Relaxed structures from a DFT study of these cases:
- an O vacancy with added N near the interface of amorphous HfO2 on amorphous SiO2
- an O vacancy near the interface of amorphous HfO2 on amorphous SiO2

They can include metastable forms and reference structures, such as a clean host or a free molecule. Learned potentials proposed many of the starting structures, and made any amorphous part.

A periodic cell (Hf40NO149Si35, charge +2, net moment 1 μB), relaxed in r2SCAN:
225
Lattice="11 0 0 0 11 0 0 0 24.3671" pbc="T T T"
O 7.03 3.637 0.146
Hf 8.021 7.341 0.119
Si 8.019 2.327 0.195
Hf 3.264 10.678 0.259
O 0.783 8.578 0.502
O 1.181 3.262 0.606
O 7.053 1.178 0.909
Hf 4.323 7.532 0.948
O 9.335 2.768 1.085
Hf 10.588 4.628 1.131
O 1.533 0.188 1.342
O 8.718 5.724 1.322
O 6.237 8.021 1.291
Hf 10.782 10.182 1.266
O 9.026 8.633 1.46
Hf 7.299 10.038 1.519
O 3.939 0.796 1.883
O 3.405 9.205 1.893
O 9.108 0.119 1.999
Hf 2.215 2.058 2.073
O 4.162 3.259 2.432
O 0.583 5.856 2.382
O 3.36 6.638 2.505
Hf 5.666 1.863 2.576
O 7.381 2.908 2.906
O 5.828 10.744 2.892
Hf 7.79 4.887 2.959
O 0.209 9.021 3.014
O 0.257 1.625 3.065
Hf 9.292 1.881 3.106
O 9.757 4.138 3.224
Hf 1.622 7.548 3.311
O 5.837 5.426 3.42
O 7.638 9.239 3.408
O 1.761 3.584 3.48
Hf 9.348 8.243 3.516
Hf 3.679 10.399 3.516
Hf 3.829 4.907 3.581
O 2.575 0.994 3.935
O 8.193 6.612 4.032
O 8.27 0.611 4.411
Hf 0.317 4.921 4.399
O 2.753 8.721 4.524
O 5.52 1.633 4.572
O 10.854 7.013 4.57
O 2.136 5.933 4.689
Hf 6.651 10.231 4.853
Hf 1.163 1.976 5.014
O 10.004 2.429 5.234
O 7.44 4.396 5.231
O 4.649 10.235 5.242
O 3.944 3.907 5.343
Hf 6.506 6.316 5.321
O 6.135 8.279 5.389
O 9.349 8.963 5.48
O 4.492 6.342 5.598
O 0.36 0.197 5.815
O 1.257 3.808 5.971
Hf 9.285 0.342 6.128
O 10.084 5.199 6.102
Hf 4.615 2.197 6.22
Hf 4.142 8.403 6.174
Hf 8.782 3.675 6.427
Hf 9.885 7.247 6.432
O 2.624 1.624 6.527
Hf 2.783 5.184 6.614
O 7.372 10.65 6.711
O 7.898 6.6 6.918
O 8.491 1.838 7.19
O 0.557 7.998 7.228
O 2.858 9.802 7.344
Hf 0.878 10.005 7.349
O 4.989 0.617 7.525
O 6.087 2.913 7.52
O 3.177 7.03 7.54
O 3.518 3.718 7.939
O 9.881 10.417 7.886
O 5.127 8.724 7.965
O 1.214 5.505 8.076
Hf 6.874 0.956 8.226
Hf 2.175 2.075 8.434
O 5.628 5.752 8.355
O 8.845 4.208 8.482
O 1.063 0.424 8.813
Hf 7.671 6.065 8.87
O 0.393 2.988 8.98
O 9.666 6.701 9.044
Hf 1.778 7.36 8.995
Hf 4.153 10.349 8.952
Hf 5.196 3.896 9.175
Hf 10.722 4.911 9.331
Hf 4.836 7.38 9.433
O 3.591 1.346 9.535
O 8.54 1.184 9.616
O 0.5 8.944 9.619
O 6.199 10.467 9.58
O 3.203 8.661 9.689
O 6.936 7.623 9.805
Hf 10.216 10.966 9.842
N 1.336 3.446 9.909
O 6.122 2.225 10.04
O 3.313 6.129 10.108
O 6.928 4.639 10.185
Hf 8.094 3.007 10.408
O 0.794 6.224 10.596
O 9.097 9.421 10.652
O 4.007 3.751 10.896
Hf 10.34 7.789 10.874
O 9.814 3.957 10.964
Hf 7.091 9.367 11.001
O 10.689 1.235 11.281
O 5.141 8.388 11.315
O 4.004 10.692 11.315
Hf 4.29 1.762 11.487
Hf 2.502 4.99 11.558
O 8.937 6.717 11.871
O 7.366 10.931 12.143
Si 4.207 9.374 12.234
O 2.582 2.09 12.418
O 8.237 2.379 12.411
Hf 10.349 2.674 12.542
O 0.293 8.085 12.533
O 5.679 1.828 12.88
Si 7.164 1.237 13.036
O 0.855 4.247 12.994
O 7.244 8.239 13.002
O 2.954 8.702 13.003
O 3.395 5.837 13.068
Si 8.386 7.092 13.322
O 5.226 9.801 13.455
Si 1.954 1.52 13.812
O 0.378 1.792 13.944
O 2.191 10.941 13.873
O 7.748 5.848 14.131
Si 0.045 7.749 14.084
Si 6.154 8.701 14.185
O 9.666 4.117 14.289
O 9.44 7.841 14.307
Si 2.344 9.43 14.347
Si 4.299 6.051 14.406
O 5.333 7.328 14.392
Si 0.272 4.673 14.489
O 7.584 0.94 14.562
O 5.072 4.636 14.62
O 0.452 6.257 14.554
O 0.955 8.802 14.885
O 2.799 2.259 14.956
Si 8.387 4.771 15.163
O 7.071 9.414 15.313
O 3.384 9.333 15.571
O 7.218 3.813 15.745
O 3.45 6.306 15.771
Si 7.726 10.87 15.765
O 0.726 4.016 15.875
Si 5.593 3.924 15.993
O 4.951 2.469 16.32
O 9.272 10.931 16.261
Si 3.388 2.04 16.439
O 9.168 5.456 16.383
O 3.054 0.547 16.927
O 0.315 1.532 16.867
O 6.893 0.32 17.061
Si 3.364 9.978 17.056
Si 0.909 3.033 17.164
O 5.081 4.859 17.229
Si 4.187 6.227 17.228
O 2.509 2.989 17.422
Si 10.045 0.708 17.474
O 5.276 7.402 17.459
O 4.805 9.909 17.686
Si 8.928 5.753 17.961
O 2.404 9.1 18.007
O 7.598 6.59 18.111
Si 6.201 10.42 18.198
O 9.166 1.847 18.258
O 3.076 6.482 18.372
O 0.152 3.555 18.5
O 10.188 6.59 18.487
Si 6.436 7.554 18.583
O 7.02 9.066 18.561
O 10.423 10.613 18.606
O 8.689 4.379 18.763
Si 9.681 3.154 19.083
Si 2.6 7.887 19.073
O 5.998 0.311 19.505
O 1.198 7.629 19.761
Si 10.658 7.248 19.879
O 5.922 7.107 20.058
Si 9.912 10.218 20.097
O 3.651 8.345 20.235
O 9.844 8.611 20.221
O 8.454 10.824 20.423
Si 7.037 0.538 20.7
O 9.668 2.923 20.699
O 7.199 2.128 20.844
O 10.436 6.158 21.068
Si 4.747 7.518 21.103
O 10.957 10.867 21.157
Si 8.363 2.88 21.662
O 3.983 6.233 21.733
O 6.372 10.952 22.039
O 7.815 4.337 22.094
O 5.439 8.463 22.25
O 1.038 7.465 22.546
Si 0.432 0.28 22.629
O 0.968 1.826 22.645
Si 10.663 6.544 22.628
O 5.193 4.156 22.733
O 2.589 4.062 22.802
Si 3.873 5.093 22.9
Si 6.122 9.721 23.015
O 1.738 10.23 22.981
O 8.57 2.041 23.058
O 9.42 7.407 23.149
Si 6.667 4.592 23.218
Si 1.941 2.774 23.55
Si 1.615 8.594 23.505
O 10.825 5.314 23.678
O 6.7 6.126 23.65
O 7.485 9.328 23.828
O 10.412 10.921 23.803
O 3.196 8.533 23.864
O 3.029 1.752 24.201
O 3.901 5.861 24.321
O 5.206 10.259 24.255

A periodic cell (Hf40NO149Si35, charge +2, net moment 1 μB), relaxed in r2SCAN:
225
Lattice="11 0 0 0 11 0 0 0 24.3671" pbc="T T T"
O 7.031 3.616 0.142
Hf 8 7.334 0.103
Si 8.014 2.301 0.176
Hf 3.244 10.667 0.249
O 0.757 8.56 0.499
O 1.145 3.258 0.596
O 7.049 1.157 0.9
Hf 4.302 7.523 0.935
O 9.329 2.75 1.06
Hf 10.564 4.635 1.129
O 1.512 0.168 1.35
O 8.696 5.713 1.297
O 6.215 8.02 1.266
Hf 10.765 10.16 1.271
O 9.009 8.613 1.466
Hf 7.306 10.032 1.522
O 3.929 0.786 1.864
O 3.41 9.204 1.885
O 9.102 0.112 2.011
Hf 2.201 2.056 2.047
O 4.146 3.245 2.391
O 0.543 5.876 2.392
O 3.334 6.641 2.499
Hf 5.655 1.853 2.551
O 7.372 2.891 2.887
Hf 7.752 4.876 2.93
O 5.827 10.744 2.885
O 0.247 1.662 3.044
O 0.188 9.006 3.027
Hf 9.279 1.886 3.1
O 9.735 4.143 3.212
Hf 1.611 7.545 3.324
O 1.77 3.614 3.444
O 5.799 5.415 3.39
O 7.639 9.239 3.414
Hf 3.782 4.881 3.54
Hf 9.337 8.225 3.548
Hf 3.669 10.404 3.506
O 2.565 1.008 3.913
O 8.16 6.6 3.991
O 8.268 0.61 4.423
Hf 0.28 4.938 4.411
O 2.735 8.742 4.528
O 5.508 1.651 4.553
O 10.832 7.005 4.624
O 2.122 5.944 4.679
Hf 6.652 10.234 4.852
Hf 1.148 2.009 4.974
O 9.973 2.453 5.226
O 7.413 4.391 5.183
O 4.655 10.252 5.226
O 3.94 3.926 5.322
Hf 6.484 6.316 5.29
O 6.137 8.286 5.383
O 9.317 8.929 5.521
O 4.481 6.363 5.62
O 0.321 0.214 5.714
O 1.254 3.831 5.926
Hf 9.265 0.347 6.147
Hf 4.604 2.217 6.196
O 10.055 5.184 6.157
Hf 4.157 8.429 6.184
Hf 8.727 3.67 6.409
O 2.595 1.626 6.485
Hf 9.871 7.241 6.522
Hf 2.791 5.227 6.597
O 7.359 10.653 6.728
O 7.837 6.555 6.912
O 8.476 1.837 7.206
O 0.573 8.047 7.243
Hf 0.94 10.035 7.197
O 2.904 9.832 7.263
O 4.968 0.673 7.538
O 6.082 2.946 7.5
O 3.216 7.054 7.595
O 3.488 3.736 7.93
O 9.942 10.398 7.873
O 1.23 5.573 7.988
O 5.128 8.79 7.962
Hf 6.862 0.96 8.244
Hf 2.135 2.103 8.375
O 5.572 5.762 8.405
O 8.801 4.181 8.482
O 1.155 0.338 8.72
O 0.57 3.055 8.922
Hf 7.633 6.07 8.884
O 9.658 6.697 8.907
Hf 4.101 10.414 8.948
Hf 1.758 7.357 9.013
Hf 10.739 4.771 9.149
Hf 5.172 3.891 9.165
Hf 4.801 7.441 9.412
O 8.597 1.157 9.646
O 3.539 1.427 9.577
O 3.158 8.746 9.644
O 6.161 10.504 9.585
O 0.471 8.892 9.729
O 6.893 7.644 9.781
Hf 10.307 10.849 9.817
O 6.113 2.235 10.035
O 6.909 4.632 10.18
O 3.258 6.275 10.222
Hf 8.104 3.005 10.366
O 0.745 6.024 10.493
O 9.07 9.31 10.616
Hf 10.275 7.643 10.818
O 3.892 3.817 10.864
O 9.88 3.86 10.91
Hf 7.085 9.39 10.98
N 0.149 1.336 11.154
O 5.107 8.454 11.302
O 3.993 10.766 11.375
Hf 4.274 1.815 11.514
Hf 2.537 5.126 11.696
O 8.808 6.605 11.755
O 10.212 0.653 11.901
O 7.348 10.933 12.156
Si 4.207 9.427 12.263
O 8.2 2.434 12.385
O 0.342 7.738 12.457
O 2.673 2.241 12.572
Hf 10.301 2.702 12.589
O 5.684 1.854 12.889
O 7.195 8.189 12.95
Si 7.168 1.262 13.025
O 0.882 4.361 13.005
O 2.934 8.761 13.005
O 3.471 5.941 13.176
Si 8.311 7.005 13.221
O 5.229 9.803 13.501
O 1.878 10.964 13.592
Si 1.949 1.544 13.852
O 0.425 2.018 14.026
Si 0.022 7.637 14.026
O 7.698 5.772 14.067
O 9.41 7.737 14.16
Si 6.211 8.73 14.193
Si 2.174 9.536 14.241
O 9.686 4.134 14.3
O 7.649 0.996 14.544
Si 0.304 4.665 14.533
Si 4.357 6.109 14.531
O 5.396 7.381 14.551
O 5.081 4.662 14.712
O 0.459 6.245 14.713
O 0.825 8.82 14.747
O 2.862 1.888 15.112
Si 8.38 4.779 15.154
O 7.225 9.45 15.226
O 3.131 9.663 15.513
Si 7.873 10.895 15.709
O 7.244 3.812 15.782
O 0.757 3.994 15.914
O 3.486 6.338 15.886
Si 5.625 3.913 16.058
O 9.439 10.967 16.148
O 9.135 5.533 16.349
O 5.013 2.447 16.37
Si 3.473 1.976 16.594
O 0.458 1.499 16.914
Si 3.451 10.016 17.047
O 7.13 0.276 17.079
Si 0.986 3.025 17.205
O 5.027 9.849 17.202
O 5.106 4.82 17.312
O 3.227 0.582 17.358
Si 10.14 0.692 17.437
O 2.589 3.049 17.43
Si 4.189 6.17 17.352
O 5.25 7.347 17.648
Si 8.96 5.756 17.948
O 2.635 9.036 18.019
Si 6.26 10.357 18.069
O 9.244 1.836 18.188
O 7.625 6.559 18.197
O 0.219 3.519 18.547
O 3.056 6.389 18.484
O 10.235 6.583 18.462
O 7.008 9.022 18.602
O 10.442 10.576 18.573
O 8.752 4.351 18.699
Si 6.464 7.505 18.698
Si 9.719 3.124 19.061
Si 2.657 7.85 19.123
O 5.919 0.244 19.367
O 1.201 7.724 19.74
Si 10.676 7.262 19.856
Si 9.878 10.204 20.054
O 5.998 7.073 20.191
O 9.812 8.596 20.19
O 3.698 8.296 20.295
O 8.406 10.813 20.3
Si 6.959 0.469 20.581
O 9.604 2.864 20.666
O 7.12 2.054 20.794
O 10.458 6.162 21.04
Si 4.77 7.46 21.183
O 10.879 10.857 21.155
Si 8.286 2.808 21.615
O 3.971 6.173 21.752
O 6.315 10.823 21.903
O 7.743 4.269 22.045
O 5.417 8.374 22.373
O 1.019 7.463 22.536
Si 0.381 0.262 22.622
O 0.918 1.809 22.636
Si 10.646 6.54 22.61
O 2.55 4.038 22.797
O 5.158 4.104 22.777
Si 3.844 5.048 22.926
O 8.511 1.992 23.023
Si 6.104 9.702 23.01
O 1.696 10.22 22.968
O 9.391 7.397 23.119
Si 6.644 4.553 23.211
Si 1.89 2.757 23.541
Si 1.585 8.59 23.501
O 6.701 6.089 23.633
O 10.805 5.316 23.669
O 7.474 9.347 23.829
O 10.378 10.904 23.812
O 3.165 8.532 23.865
O 2.979 1.74 24.198
O 5.178 10.306 24.205
O 3.87 5.835 24.337

A periodic cell (Hf40NO149Si35, charge +3), relaxed in r2SCAN:
225
Lattice="11 0 0 0 11 0 0 0 24.3671" pbc="T T T"
Hf 8.044 7.313 0.117
Si 8.035 2.311 0.194
O 7.035 3.612 0.157
Hf 3.265 10.651 0.242
O 0.805 8.546 0.487
O 1.197 3.232 0.586
O 7.077 1.153 0.916
Hf 4.366 7.531 0.898
O 9.35 2.755 1.087
Hf 10.616 4.608 1.114
Hf 10.789 10.154 1.226
O 1.535 0.168 1.319
O 8.747 5.703 1.326
O 6.276 8.006 1.307
O 9.053 8.617 1.453
Hf 7.317 10.003 1.516
O 3.953 0.751 1.871
O 3.366 9.152 1.901
O 9.14 0.102 2.002
Hf 2.235 2.026 2.038
O 4.211 3.212 2.333
O 0.621 5.849 2.358
O 3.42 6.618 2.452
Hf 5.7 1.822 2.557
O 7.403 2.894 2.912
O 5.834 10.704 2.885
Hf 7.829 4.868 2.968
O 0.248 9.016 2.989
O 0.286 1.639 3.063
Hf 9.311 1.865 3.095
O 9.8 4.128 3.232
Hf 1.687 7.558 3.231
O 1.841 3.59 3.417
Hf 3.84 4.845 3.442
O 5.87 5.419 3.419
O 7.677 9.234 3.416
Hf 9.396 8.248 3.5
Hf 3.687 10.369 3.508
O 2.579 0.963 3.915
O 8.25 6.609 4.047
O 8.282 0.61 4.409
Hf 0.375 4.931 4.367
O 2.767 8.689 4.528
O 5.539 1.601 4.564
O 2.216 5.922 4.615
O 10.901 7.004 4.555
Hf 6.651 10.229 4.837
Hf 1.176 1.948 4.987
O 10.043 2.404 5.242
O 4.069 3.922 5.239
O 7.5 4.394 5.247
Hf 6.531 6.323 5.289
O 4.643 10.22 5.251
O 6.141 8.281 5.379
O 9.414 8.982 5.47
O 4.546 6.358 5.693
O 0.388 0.181 5.855
O 1.36 3.821 5.903
Hf 9.31 0.331 6.111
O 10.165 5.182 6.137
Hf 4.654 2.211 6.222
Hf 4.133 8.402 6.186
Hf 8.836 3.664 6.444
Hf 9.878 7.224 6.381
O 2.656 1.618 6.495
Hf 2.925 5.164 6.484
O 7.372 10.647 6.697
O 7.898 6.597 6.915
O 8.532 1.82 7.195
O 0.506 7.88 7.316
O 2.81 9.805 7.383
Hf 0.824 9.946 7.396
O 4.986 0.623 7.538
O 3.032 7.002 7.496
O 6.144 2.883 7.553
O 3.641 3.663 7.791
O 9.833 10.393 7.903
O 5.077 8.708 7.989
Hf 6.898 0.925 8.199
Hf 2.119 2.135 8.33
O 1.443 5.185 8.295
O 5.566 5.768 8.411
O 8.761 4.217 8.504
O 0.34 3.174 8.641
O 0.98 0.496 8.764
Hf 7.613 6.068 8.854
Hf 4.127 10.391 8.953
O 9.605 6.674 9.125
Hf 1.804 7.375 9.074
Hf 5.176 3.877 9.168
N 1.448 4.06 9.18
O 3.48 1.381 9.518
Hf 10.504 4.863 9.495
Hf 4.847 7.411 9.499
O 8.493 1.208 9.638
O 0.505 8.97 9.618
O 6.186 10.465 9.578
O 3.186 8.676 9.716
Hf 10.192 0.019 9.835
O 6.931 7.631 9.832
O 6.045 2.216 10.103
O 6.887 4.631 10.201
O 3.296 6.197 10.181
Hf 7.964 2.957 10.506
O 0.753 6.223 10.611
O 9.093 9.467 10.669
O 3.904 3.765 10.849
Hf 10.315 7.827 10.887
O 9.743 3.928 11.04
Hf 7.087 9.394 11.019
O 10.657 1.292 11.28
O 5.141 8.425 11.345
O 3.984 10.712 11.311
Hf 4.219 1.775 11.479
Hf 2.49 5.046 11.615
O 8.932 6.749 11.9
O 7.308 10.96 12.164
Si 4.197 9.409 12.258
O 2.509 2.111 12.407
O 8.164 2.379 12.486
O 0.279 8.118 12.536
Hf 10.296 2.639 12.634
O 5.592 1.839 12.894
O 0.815 4.231 12.991
O 7.235 8.272 13.028
O 2.948 8.712 13.007
Si 7.068 1.239 13.092
O 3.393 5.857 13.108
Si 8.374 7.121 13.352
O 5.208 9.832 13.484
Si 1.941 1.522 13.823
O 2.212 10.949 13.864
O 0.356 1.75 13.982
Si 0.035 7.773 14.09
O 7.739 5.87 14.151
Si 6.139 8.729 14.214
O 9.645 4.124 14.3
O 9.435 7.867 14.33
Si 4.303 6.072 14.45
O 5.324 7.353 14.412
Si 2.342 9.439 14.358
Si 0.252 4.688 14.496
O 0.448 6.27 14.524
O 7.485 0.952 14.611
O 5.074 4.657 14.646
O 2.796 2.275 14.946
O 0.949 8.82 14.89
Si 8.372 4.79 15.185
O 7.05 9.43 15.351
O 3.378 9.332 15.581
O 7.21 3.83 15.77
O 3.441 6.317 15.803
Si 7.702 10.886 15.809
O 0.719 4.024 15.868
Si 5.585 3.934 16.021
O 9.265 10.974 16.235
O 4.945 2.474 16.32
Si 3.381 2.049 16.436
O 9.181 5.467 16.387
O 3.041 0.554 16.913
O 0.313 1.544 16.875
O 6.92 0.329 17.134
Si 3.364 9.988 17.063
Si 0.904 3.046 17.17
O 5.065 4.86 17.258
Si 4.174 6.23 17.264
O 2.505 3.003 17.414
Si 10.031 0.727 17.471
O 5.262 7.406 17.487
O 4.814 9.931 17.667
Si 8.936 5.772 17.965
O 2.415 9.113 18.024
O 7.603 6.609 18.092
Si 6.191 10.422 18.243
O 9.162 1.872 18.255
O 3.058 6.486 18.401
O 0.15 3.576 18.502
O 10.2 6.611 18.478
Si 6.436 7.549 18.599
O 7.002 9.066 18.605
O 10.379 10.611 18.591
O 8.692 4.403 18.774
Si 9.679 3.173 19.086
Si 2.599 7.902 19.095
O 5.961 0.297 19.556
O 1.191 7.67 19.78
Si 10.655 7.262 19.878
O 5.931 7.076 20.069
Si 9.887 10.217 20.089
O 3.665 8.344 20.249
O 9.819 8.61 20.222
O 8.436 10.828 20.439
Si 7.02 0.539 20.733
O 9.665 2.926 20.699
O 7.188 2.129 20.868
O 10.438 6.152 21.051
Si 4.757 7.5 21.108
O 10.954 10.86 21.131
Si 8.367 2.877 21.668
O 3.987 6.216 21.73
O 7.83 4.334 22.116
O 6.367 10.952 22.082
O 5.459 8.435 22.262
O 1.058 7.426 22.536
Si 0.436 0.26 22.601
O 0.98 1.802 22.624
Si 10.677 6.516 22.612
O 5.205 4.139 22.734
O 2.603 4.038 22.791
Si 3.883 5.074 22.891
Si 6.138 9.694 23.029
O 1.737 10.204 22.96
O 8.586 2.03 23.059
O 9.441 7.38 23.15
Si 6.672 4.575 23.233
Si 1.955 2.747 23.526
Si 1.626 8.568 23.481
O 10.837 5.28 23.66
O 6.696 6.107 23.683
O 3.209 8.525 23.839
O 7.509 9.303 23.828
O 10.414 10.899 23.776
O 3.039 1.718 24.181
O 3.91 5.847 24.311
O 5.22 10.189 24.294

A periodic cell (Hf40NO149Si35, charge +1), relaxed in r2SCAN:
225
Lattice="11 0 0 0 11 0 0 0 24.3671" pbc="T T T"
O 7.04 3.668 0.107
Hf 8.029 7.362 0.11
Si 8.014 2.35 0.175
Hf 3.272 10.709 0.254
O 0.784 8.62 0.485
O 1.185 3.271 0.593
O 7.049 1.212 0.902
Hf 4.33 7.562 0.944
O 9.332 2.79 1.062
Hf 10.593 4.642 1.121
O 1.548 0.22 1.314
O 8.722 5.754 1.326
O 6.247 8.024 1.273
Hf 10.788 10.228 1.256
O 9.036 8.67 1.433
Hf 7.3 10.074 1.506
O 3.952 0.831 1.873
O 3.407 9.236 1.89
O 9.102 0.147 1.977
Hf 2.222 2.087 2.073
O 0.601 5.883 2.344
O 4.168 3.3 2.45
O 3.385 6.676 2.504
Hf 5.666 1.904 2.614
O 7.388 2.945 2.905
O 5.837 10.782 2.897
O 0.259 1.634 3.024
Hf 7.812 4.92 2.979
O 0.219 9.07 2.985
Hf 9.302 1.905 3.092
O 9.778 4.154 3.203
Hf 1.637 7.597 3.29
O 5.871 5.463 3.428
O 7.636 9.255 3.375
O 1.742 3.591 3.472
Hf 9.36 8.274 3.484
Hf 3.696 10.433 3.513
Hf 3.877 4.963 3.609
O 2.581 1.021 3.926
O 8.231 6.637 4.054
O 8.267 0.637 4.39
Hf 0.343 4.973 4.363
O 10.898 7.077 4.525
O 2.748 8.764 4.511
O 5.487 1.68 4.596
O 2.165 5.965 4.667
Hf 6.67 10.239 4.853
Hf 1.175 2.021 5.003
O 10.017 2.43 5.219
O 4.671 10.244 5.227
O 3.925 3.915 5.341
O 7.456 4.425 5.258
Hf 6.549 6.339 5.364
O 6.162 8.295 5.379
O 9.336 8.989 5.425
O 4.53 6.337 5.587
O 0.348 0.214 5.701
O 1.24 3.855 5.953
O 10.084 5.262 5.994
Hf 9.281 0.395 6.114
Hf 4.156 8.408 6.161
Hf 4.582 2.22 6.275
Hf 8.837 3.704 6.426
Hf 9.889 7.287 6.388
O 2.579 1.664 6.548
Hf 2.777 5.189 6.62
O 7.373 10.701 6.707
O 7.932 6.67 6.95
O 8.516 1.869 7.223
O 0.544 8.032 7.224
Hf 0.93 10.055 7.208
O 2.894 9.8 7.277
O 4.991 0.626 7.529
O 3.135 7.052 7.475
O 6.074 2.912 7.577
O 9.906 10.354 7.776
O 3.528 3.724 7.947
O 5.136 8.723 7.93
O 1.208 5.494 8.062
Hf 6.882 0.982 8.261
O 8.961 4.332 8.353
O 5.661 5.752 8.384
Hf 2.092 2.168 8.491
O 1.072 0.4 8.69
Hf 7.727 6.037 8.903
Hf 4.129 10.377 8.931
O 0.247 2.875 9.049
Hf 1.76 7.387 8.969
Hf 5.211 3.902 9.226
O 9.692 6.67 9.162
Hf 10.78 4.841 9.348
Hf 4.875 7.41 9.418
O 3.511 1.332 9.534
O 3.194 8.678 9.638
O 6.168 10.449 9.572
O 8.51 1.115 9.687
O 0.466 8.931 9.671
O 6.937 7.598 9.844
Hf 10.215 10.804 9.754
O 3.361 6.165 10.042
O 6.024 2.181 10.111
N 1.293 3.347 10.119
O 7.005 4.546 10.151
O 0.851 6.229 10.588
Hf 8.029 2.853 10.684
O 9.061 9.351 10.661
Hf 10.335 7.736 10.929
O 3.964 3.765 10.954
O 9.786 3.811 10.997
Hf 7.072 9.376 11.022
O 10.838 0.854 11.252
O 5.115 8.392 11.332
O 3.978 10.685 11.329
Hf 4.196 1.749 11.486
Hf 2.549 5.14 11.561
Hf 0.206 2.622 11.909
O 8.921 6.669 11.907
O 7.257 10.915 12.204
Si 4.196 9.381 12.261
O 2.377 1.96 12.38
O 7.892 2.416 12.55
O 0.311 7.974 12.591
O 5.431 1.669 12.985
O 1.039 4.383 12.953
O 7.24 8.232 13.023
O 2.901 8.767 13.005
Si 6.975 1.2 13.134
O 3.492 5.959 13.058
Si 8.361 7.058 13.35
O 5.203 9.769 13.503
O 0.328 2.02 13.826
Si 1.836 1.485 13.878
O 1.887 10.904 13.984
Si 0.033 7.643 14.14
O 7.681 5.845 14.163
Si 6.168 8.696 14.219
O 9.655 4.183 14.258
O 9.427 7.785 14.337
Si 0.248 4.588 14.424
Si 4.329 6.068 14.44
Si 2.253 9.405 14.37
O 5.366 7.332 14.493
O 5.056 4.625 14.635
O 0.446 6.174 14.621
O 7.384 0.903 14.66
O 2.826 2.159 14.935
O 0.94 8.685 14.959
Si 8.402 4.76 15.141
O 7.081 9.381 15.366
O 3.35 9.373 15.546
O 7.227 3.804 15.752
O 0.736 3.942 15.821
O 3.457 6.3 15.799
Si 7.723 10.843 15.809
Si 5.612 3.909 15.993
O 9.301 10.944 16.195
O 4.971 2.447 16.308
Si 3.414 2.016 16.434
O 9.137 5.461 16.394
O 0.357 1.49 16.854
O 3.088 0.546 16.995
Si 3.393 9.972 17.04
Si 0.926 3.01 17.126
O 7.019 0.251 17.194
O 5.079 4.824 17.243
Si 4.176 6.185 17.258
Si 10.056 0.696 17.432
O 2.529 2.989 17.384
O 5.254 7.357 17.549
O 4.875 9.88 17.567
Si 8.932 5.743 17.963
O 2.457 9.085 18.004
O 9.193 1.846 18.218
O 7.596 6.556 18.177
Si 6.208 10.361 18.247
O 3.048 6.44 18.394
O 0.182 3.529 18.477
O 10.188 6.6 18.483
O 10.392 10.595 18.579
Si 6.421 7.488 18.662
O 6.977 9.007 18.69
O 8.726 4.37 18.778
Si 9.71 3.137 19.06
Si 2.611 7.87 19.07
O 5.929 0.258 19.543
O 1.198 7.664 19.755
Si 10.659 7.263 19.869
O 5.917 7.019 20.134
Si 9.892 10.226 20.079
O 3.674 8.335 20.219
O 9.839 8.619 20.224
O 8.427 10.823 20.405
Si 7.009 0.534 20.697
O 9.676 2.885 20.677
O 7.188 2.125 20.808
O 10.45 6.173 21.062
Si 4.738 7.514 21.131
O 10.937 10.891 21.133
Si 8.36 2.87 21.628
O 3.931 6.266 21.772
O 7.817 4.335 22.043
O 6.369 10.984 22.064
O 5.43 8.49 22.251
O 1.05 7.48 22.544
Si 0.432 0.299 22.603
O 0.976 1.844 22.622
Si 10.672 6.564 22.62
O 5.198 4.189 22.704
O 2.592 4.082 22.809
Si 3.874 5.109 22.919
O 8.556 2.047 23.034
Si 6.124 9.738 23.022
O 1.74 10.251 22.951
O 9.434 7.432 23.143
Si 6.682 4.614 23.175
Si 1.946 2.784 23.539
Si 1.617 8.623 23.492
O 6.733 6.152 23.593
O 10.825 5.328 23.665
O 7.493 9.345 23.815
O 10.417 10.95 23.783
O 3.197 8.56 23.858
O 3.047 1.769 24.171
O 3.929 5.868 24.343
O 5.22 10.262 24.278
